DFT results

| Compound | Symmetry | Case | Method | Remark | Result |
|---|---|---|---|---|---|
| Cu | #225 | freestanding 1.24 nm (111) film, 6 atomic planes, ordered array of 9 H adatoms per nm² on the upper surface, at 300 K, current flow in the [10-1] direction | r²SCAN | not checked against measurements | ballistic conductance normalised to width 13.4 G₀/nm; ballistic electrical conductance divided by cross-section area 0.836 ×10¹⁵ S/m²; ballistic conductance per area normalized to the bulk value 0.712; relative conductivity σ/σ_bulk (constant-τ approximation, same τ for both) 0.501; ballistic conductance normalised by that of the bare film for the same transport direction 0.693 |
| Ir | #225 | freestanding 1.77 nm (110) film, [1-10] transport, 13 ML slab, 300 K | RPBE on rescaled r2SCAN geometries | not checked against measurements | Sharvin conductance per unit width with EF shifted by -0.2 eV 34.1 G₀/nm; Sharvin conductance per unit width with EF shifted by -0.1 eV 33.3 G₀/nm; Sharvin conductance per unit width with EF shifted by +0.1 eV 34.7 G₀/nm; Sharvin conductance per unit width with EF shifted by +0.2 eV 36.6 G₀/nm |
| Mo | #229 | freestanding 0.63 nm (100) film, 4 atomic planes, ordered array of 10.1 H adatoms per nm² on the upper surface, at 300 K, current flow in the [001] direction | PBEsol on rescaled r2SCAN geometries | not checked against measurements | ballistic conductance normalised to width 9.11 G₀/nm; ballistic electrical conductance divided by cross-section area 1.13 ×10¹⁵ S/m²; ballistic conductance per area normalized to the bulk value 0.859; relative conductivity σ/σ_bulk (constant-τ approximation, same τ for both) 0.488 |
| RuAl | #221 | freestanding 0.78 nm (111) film, conduction along [1-21] at 300 K, ordered array of 6.5 nitrogen adatoms per nm² on the upper face of 9 atomic layers ending in aluminum on both sides | RPBE on rescaled r2SCAN geometries | not checked against measurements | Sharvin conductance per unit width with EF shifted by -0.2 eV 5.85 G₀/nm; Sharvin conductance per unit width with EF shifted by -0.1 eV 5.01 G₀/nm; Sharvin conductance per unit width with EF shifted by +0.1 eV 3.95 G₀/nm; Sharvin conductance per unit width with EF shifted by +0.2 eV 4.26 G₀/nm |